First-principles data

With optB88-vdW on rev-vdW-DF2 geometries, we obtain for an ordered monolayer of the amine C8H19N (R-NH2 → RNH2*, R = octyl) on bare GaN(10-10) (remark: this kind of calculation missed its lab check; at one density or more, protons moved, so the layer isn't quite the equation's product) a SAM packing density with the lowest energy per adsorbate (2.43 vs 3.04 vs 4.06) of 3.04 molecules/nm².
With r²SCAN+rVV10 on rev-vdW-DF2 geometries, we obtain for an ordered monolayer of the carboxylic acid C12H25NO2 (R-COOH → RCOO* + H*, R = 11-aminoundecyl, H* on a surface anion) on bare TiO$_2$(110) in the rutile structure (remark: this kind of calculation missed its lab check; sensitive to the slab's thickness; at one density or more, not every molecule is bonded to the surface; at one density or more, protons moved, so the layer isn't quite the equation's product) a SAM packing density with the lowest energy per adsorbate (2.61 vs 3.49 vs 5.23) of 2.61 molecules/nm².